Simulation summary

HISS run on C (Fd-3m), B on C's site next to interstitial H, net spin 0 μB at charge 0 and 1 μB at charge -1 (remark: the pair isn't bound at some charges; other motions may carry the capture; one vibration describes it poorly; from an extrapolated curve; such barriers missed their lab check, and real ones can be far lower) finished: Marcus hole-capture barrier, q = -1 = 0.43 eV
LAK on r2SCAN geometries run on amorphous In-Ga oxide (In:Ga = 1:5), O atom (bonded to 3 Ga; 2.89 Å from the defect) at an O vacancy (charge 0; the missing O was bonded to 1 In and 2 Ga; nearest metals Ga at 1.4 Å, In at 2.0 Å, Ga at 2.7 Å, Ga at 2.9 Å and Ga at 3.3 Å) (remark: such values missed their lab check; a learned potential made the glass) finished: ¹⁷O quadrupole coupling C_Q (eQV_zz/h) = 5.11 MHz